Simulation summary

β-Si3N4(0001) with 6.0 NH2 and 6.0 NH per nm², after 6.0 exchanges per nm² of NH2 for Cl, one impact of a neutral 50 eV Ar atom, incident along the normal, aimed at a point 0.1 Å from the highest Si atom, on a line that passes 1.00 Å from Cl 1.7 Å above the top and 0.10 Å from Si 0.1 Å below the top, slab at 0 K | r²SCAN molecular dynamics (remark: one trajectory, not a mean) | greatest recoil energy of any of the slab's N atoms 3.26 eV | greatest recoil energy of any of the slab's H atoms 1.75 eV | greatest recoil energy of any of the slab's Cl atoms 19.12 eV